At the DFT (r2SCAN) level, silver indium selenide (AgInSe2) (#166) (remark: doubtful: it includes the strain energy of another functional's geometry) shows an energy relative to the I-42d phase of 71.15 meV/atom.

According to DFT (PBE), LiAgF2 (R-3m) has an energy relative to the I-42d phase of -34.01 meV/atom.

According to DFT (PBEsol), ordered InSb0.5As0.5 (#115) has an energy relative to the I-42d phase of 13.67 meV/atom.